## formation of Al* and N(CH3)2* from Al(N(CH3)2)* over the Al-terminated (100) facet of RuAl
harmonic transition-state theory on rev-vdW-DF2 results
remark: this method missed its lab check on barriers
log10 of the forward rate constant in s⁻¹ (200 °C): 4.3
log10 of the forward rate constant in s⁻¹ (300 °C): 5.9
log10 of the forward rate constant in s⁻¹ (400 °C): 7.0
log10 of the backward rate constant in s⁻¹ (300 °C, per site at unit coverages): 9.6

## SiOC(CH3)(CHC(CH3)(O))* → acac* + Si* on the Mo(321) surface, acac: acetylacetonate
harmonic transition-state theory on rev-vdW-DF2 results
remark: this method missed its lab check on barriers
log10 of the forward rate constant in s⁻¹ (200 °C): 12.5
log10 of the forward rate constant in s⁻¹ (300 °C): 12.5
log10 of the forward rate constant in s⁻¹ (400 °C): 12.5
log10 of the backward rate constant in s⁻¹ (300 °C, per site at unit coverages): 6.4

## the reaction Ta(NH2)Br2* + H* → Ta(NH2)Br* + HBr* on N-terminated ε-TaN(10-11)
harmonic transition-state theory on optB88-vdW//rev-vdW-DF2 results
remark: the same calculation in rev-vdW-DF2 missed its lab check on barriers; no saddle, and the path may rise further
log10 of the forward rate constant in s⁻¹ (200 °C, per site at unit coverages): -20.1
log10 of the forward rate constant in s⁻¹ (300 °C, per site at unit coverages): -14.2
log10 of the forward rate constant in s⁻¹ (400 °C, per site at unit coverages): -10.0
log10 of the backward rate constant in s⁻¹ (300 °C, per site at unit coverages): 4.3

## decomposition of surface-bound cyclo[CH(SiH2)CHCHCHCH] to surface cyclopentadienyl and surface SiH2 on CoSi2(111) terminated by Si
harmonic transition-state theory on r2SCAN+rVV10//rev-vdW-DF2 results
remark: the same calculation in rev-vdW-DF2 missed its lab check on barriers
log10 of the forward rate constant in s⁻¹ (200 °C): 10.3
log10 of the forward rate constant in s⁻¹ (300 °C): 10.8
log10 of the forward rate constant in s⁻¹ (400 °C): 11.1
log10 of the backward rate constant in s⁻¹ (300 °C, per site at unit coverages): 8.1

## dissociation step *Ru(CO)3 → *Ru(CO)2 + *CO on the (0001) facet of Ru
harmonic transition-state theory on RPBE//rev-vdW-DF2 results
remark: only an estimate, as no saddle converged
log10 of the forward rate constant in s⁻¹ (200 °C): 10.4
log10 of the forward rate constant in s⁻¹ (300 °C): 10.9
log10 of the forward rate constant in s⁻¹ (400 °C): 11.2
log10 of the backward rate constant in s⁻¹ (300 °C, per site at unit coverages): 10.1

## surface reaction SiCl3N(C(CH3)(NCH(CH3)2))(CH(CH3)2)(ads) → iPr-amd(ads) + SiCl3(ads) on NiSi2(111) with Si termination, iPr-amd: N,N'-diisopropylacetamidinate
harmonic transition-state theory on optB88-vdW//rev-vdW-DF2 results
remark: the same calculation in rev-vdW-DF2 missed its lab check on barriers; a lower, chelated state may have been missed; the saddle is mainly another motion than the bond's breaking
log10 of the forward rate constant in s⁻¹ (200 °C): 2.4
log10 of the forward rate constant in s⁻¹ (300 °C): 3.8
log10 of the forward rate constant in s⁻¹ (400 °C): 4.9

## reaction Ti(cyclo[CCHCHCHCHCH])* → Ti* + cyclo[CCHCHCHCHCH]* on Si-terminated C54-TiSi2(111)
harmonic transition-state theory on r2SCAN+rVV10//rev-vdW-DF2 results
remark: the same calculation in rev-vdW-DF2 missed its lab check on barriers; only an estimate, as no saddle converged
log10 of the forward rate constant in s⁻¹ (200 °C): 2.5
log10 of the forward rate constant in s⁻¹ (300 °C): 4.5
log10 of the forward rate constant in s⁻¹ (400 °C): 5.8
log10 of the backward rate constant in s⁻¹ (300 °C, per site at unit coverages): 11.5

## the reaction BHCl* → BH* + Cl* on Rh(211)
harmonic transition-state theory on rev-vdW-DF2 results
remark: this method missed its lab check on barriers
log10 of the forward rate constant in s⁻¹ (200 °C): 10.1
log10 of the forward rate constant in s⁻¹ (300 °C): 10.6
log10 of the forward rate constant in s⁻¹ (400 °C): 10.8
log10 of the backward rate constant in s⁻¹ (300 °C, per site at unit coverages): 3.5

## the reaction Ir(acac)(CO)2* → Ir(CH3C(O)CC(CH3)O)(CO)2* + H* on Ir(211), acac: acetylacetonate
harmonic transition-state theory on RPBE//rev-vdW-DF2 results
log10 of the forward rate constant in s⁻¹ (200 °C): 5.3
log10 of the forward rate constant in s⁻¹ (300 °C): 6.8
log10 of the forward rate constant in s⁻¹ (400 °C): 7.9
log10 of the backward rate constant in s⁻¹ (300 °C, per site at unit coverages): 0.9
log10 of the reaction probability per collision from the gas (300 °C): 0.0

## the reaction Ni(CO)4* → Ni(CO)3* + CO* on Al/Ni-terminated NiAl(110)
harmonic transition-state theory on RPBE//rev-vdW-DF2 results
remark: the reactant is unbound in this method, so this means little
log10 of the forward rate constant in s⁻¹ (200 °C): 9.5
log10 of the forward rate constant in s⁻¹ (300 °C): 10.0
log10 of the forward rate constant in s⁻¹ (400 °C): 10.4

## dissociation step *CHNH2 → *NH2 + *CH on the (111) facet of Ni
harmonic transition-state theory on r2SCAN+rVV10//rev-vdW-DF2 results
remark: the same calculation in rev-vdW-DF2 missed its lab check on barriers
log10 of the forward rate constant in s⁻¹ (200 °C): 4.9
log10 of the forward rate constant in s⁻¹ (300 °C): 6.4
log10 of the forward rate constant in s⁻¹ (400 °C): 7.5
log10 of the backward rate constant in s⁻¹ (300 °C, per site at unit coverages): 1.4

## reaction TiCl4* + Al* → TiCl3* + AlCl* on Al-terminated γ-TiAl(110)
harmonic transition-state theory on optB88-vdW//rev-vdW-DF2 results
remark: the same calculation in rev-vdW-DF2 missed its lab check on barriers; the saddle is only one stage's, and another may be higher; DFT didn't follow the whole path
log10 of the forward rate constant in s⁻¹ (200 °C, per site at unit coverages): 10.4
log10 of the forward rate constant in s⁻¹ (300 °C, per site at unit coverages): 10.8
log10 of the forward rate constant in s⁻¹ (400 °C, per site at unit coverages): 11.0
log10 of the backward rate constant in s⁻¹ (300 °C, per site at unit coverages): 6.6

## the reaction cyclo[CH(CH2CH3)CH2CH2CH2CH2]* → cyclo[C(CH2CH3)CH2CH2CH2CH2]* + H* on Ru/Si-terminated CsCl-type RuSi(110)
harmonic transition-state theory on optB88-vdW//rev-vdW-DF2 results
remark: the same calculation in rev-vdW-DF2 missed its lab check on barriers
log10 of the forward rate constant in s⁻¹ (200 °C): -2.5
log10 of the forward rate constant in s⁻¹ (300 °C): 0.1
log10 of the forward rate constant in s⁻¹ (400 °C): 1.9
log10 of the backward rate constant in s⁻¹ (300 °C, per site at unit coverages): 5.3
log10 of the reaction probability per collision from the gas (300 °C): -9.9

## elementary step 1,3-cyclohexadiene* → cyclo[CCHCH2CH2CHCH]* + H* over Co(0001), chd: 1,3-cyclohexadiene
harmonic transition-state theory on optB88-vdW//rev-vdW-DF2 results
remark: the same calculation in rev-vdW-DF2 missed its lab check on barriers
log10 of the forward rate constant in s⁻¹ (200 °C): 7.2
log10 of the forward rate constant in s⁻¹ (300 °C): 8.3
log10 of the forward rate constant in s⁻¹ (400 °C): 9.1
log10 of the backward rate constant in s⁻¹ (300 °C, per site at unit coverages): 9.3
log10 of the reaction probability per collision from the gas (300 °C): 0.0

## the reaction SiCHCH2* → CH2CH* + Si* on Al-terminated θ-CuAl2(001)
harmonic transition-state theory on r2SCAN+rVV10//rev-vdW-DF2 results
remark: the same calculation in rev-vdW-DF2 missed its lab check on barriers; the surface itself rearranges
log10 of the forward rate constant in s⁻¹ (200 °C): 7.7
log10 of the forward rate constant in s⁻¹ (300 °C): 8.7
log10 of the forward rate constant in s⁻¹ (400 °C): 9.4
log10 of the backward rate constant in s⁻¹ (300 °C, per site at unit coverages): -0.2

## the reaction HF* → F* + H* on Si-terminated Mo3Si(110)
harmonic transition-state theory on optB88-vdW//rev-vdW-DF2 results
remark: the same calculation in rev-vdW-DF2 missed its lab check on barriers
log10 of the forward rate constant in s⁻¹ (200 °C): 9.3
log10 of the forward rate constant in s⁻¹ (300 °C): 9.7
log10 of the forward rate constant in s⁻¹ (400 °C): 10.0
log10 of the backward rate constant in s⁻¹ (300 °C, per site at unit coverages): 1.5
log10 of the reaction probability per collision from the gas (300 °C): -2.3